First-principles data

Sc6Ni15Si7 (R3m), temperature: 1000 by PET-OMat -> thermal expansion anisotropy (α_max − α_min along the cell axes) from 300 K to 1000 K in MD with a universal potential 1.7 ppm/°C